Computed values

DFT (r2SCAN) gives a neutral P vacancy (next to 1 Al and 3 In) in rhombohedral InAl₃P₃As (space group R3m) (32 atoms per supercell) an average outward breathing displacement of the defect's nearest neighbours of -0.175 Å and a displacement d_max of the most displaced host atom of 0.298 Å.